Simulation summary

formula	space group	case	theory	remark	result
orthorhombic Ba4P2O	Cmce, orthorhombic	-	r2SCAN + spin-orbit coupling	The undoped crystal's own electrons and holes change the coefficient by 10 μV/K or more up to 10¹⁸ per cm³ at 900 K, and the second set's often at heavier doping and lower temperature too. Those values hang on the gap, and on giving electrons and holes the same relaxation time. r2SCAN usually makes a gap too narrow. HSE06 gives these bands a gap of 1.58 eV	ratio of a-axis electrical conductivity to relaxation time at 600 K without doping 6e-05 ×10¹⁸ per Ω m s; undoped conductivity σ along lattice vector b divided by scattering time τ at 600 K 2.2e-05 ×10¹⁸ per Ω m s; ratio of c-axis electrical conductivity to relaxation time at 600 K without doping 6.3e-05 ×10¹⁸ per Ω m s
rhombohedral Cs2TlTa6Cl18	R-3, rhombohedral	-	r2SCAN+rVV10	-	nearest-neighbour Ta–Cl distance 2.45 Å; nearest-neighbour Tl–Cl distance 3.11 Å; nearest-neighbour Cs–Cl distance 3.36 Å
tetragonal Y4Zr	I4/m, tetragonal	-	r²SCAN	-	yttrium electric field gradient (V_zz) 3.93 ×10²¹ V/m²; asymmetry parameter η of the Y EFG tensor 0.45; zirconium electric field gradient (V_zz) -1.20 ×10²¹ V/m²; asymmetry parameter η of the Zr EFG tensor 0.24; absolute value of eQV_zz/h at the zirconium nucleus 5.11 MHz; highest-frequency Zr NQR line 1.51 MHz
tetragonal BaAgSeF	P4/nmm, tetragonal	Ba_Ag, in the growth limit that most favours this defect	r2SCAN with HSE06 band edges	further charges may be stable	E_form (E_F at midgap) 2.44 eV
orthorhombic CaIn5	Cmmm, orthorhombic	-	r²SCAN	-	hull distance 47 meV atom⁻¹
monoclinic Ag5Bi2F12	C2/m, monoclinic	-	r2SCAN shifted to the HSE06 gap	-	refractive index at a wavelength of 589 nm 1.24
triclinic BaV8O21	P-1, triclinic	Si_V, Wyckoff position 2i (0.46, 0.18, 0.08)	r2SCAN with HSE06 band edges	further charges may be stable	(2+/+) level relative to the valence band maximum 1.28 eV; (2+/+) level's depth below the conduction band minimum 1.13 eV; acceptor ionization energy (0/-) 1.55 eV; (0/-) level's depth below the conduction band minimum 0.87 eV
tetragonal LaPdAuAl2	P4/nmm, tetragonal	-	r²SCAN	-	gold electric field gradient (V_zz) -8.98 ×10²¹ V/m²; asymmetry parameter η of the Au EFG tensor 0.00